DFT results

rhombohedral titanium yttrium sulfide (Ti2YS) (space group R3m), same cell size and shape as Ti2InS by BEEF-vdW => electronic density of states near the Fermi level (within about 0.2 eV) 1.016 states/eV per atom, average Fermi velocity 2.115 10⁵ m/s